With r2SCAN+rVV10, we obtain for the reaction O-H* + AlEt3 → O-AlEt2* + C2H6 (first ligand exchange) on amorphous HfO2 with 6.7 OH per nm² (1.19 nm² cell) (remark: one patch of a glass that a learned potential made) a TS distance between the H and C atoms that become bonded of 1.43 Å, a TS distance between the Al and O atoms that become bonded of 2.89 Å, a TS bond length of the O–H bond that is cleaved of 1.21 Å, a TS bond length of the Al–C bond that is cleaved of 2.15 Å and a lower bound on the size of the imaginary frequency along the reaction coordinate at the TS of 957 cm-1.
Calculations on the reaction O-H* + GaMe3 → O-GaMe2* + CH4 (GaMe3 = trimethylgallium) on a-SiO2 (4.1 OH/nm²) (1.45 nm² supercell) with r2SCAN+rVV10 (remark: one patch of a glass that a learned potential made; the slab has a lower form) yield a H–C separation at the saddle point for the bond that forms of 1.41 Å, a Ga–O separation at the saddle point for the bond that forms of 3.04 Å, a dTS(O–H) of the bond cleaved in the reaction of 1.23 Å, a dTS(Ga–C) of the bond cleaved in the reaction of 2.15 Å, a lower bound for the imaginary normal-mode frequency of the first-order saddle point of 1001 cm-1 and a zero-point energy correction to the transition-state energy relative to the separated reactants of -0.05 eV.